First-principles data

At the DFT-PBEsol level, Ni₂AuSn₂ (P3m1, #156) shows a volume of 16.7 Å³/atom.
According to DFT (r2SCAN), ordered Ge₀.₈₁₂₅Sn₀.₁₈₇₅ (R3m, #160) has a density of states within about 0.4 eV of the Fermi level of 0.045 states/eV per atom.
At the DFT (r2SCAN) level, Ru₃GaC (Pm3̄m, #221) (at the lattice parameters of Co₃GaC) shows a mean distance to the nearest neighbour of 2.001 Å and a mean distance from the Ru site to its 2 nearest neighbours of 1.848 Å.
According to HLE17, a sheet of Ge2SeTe (+1.5% biaxial strain in its plane) (remark: doubtful) has an electron affinity of 4.45 eV.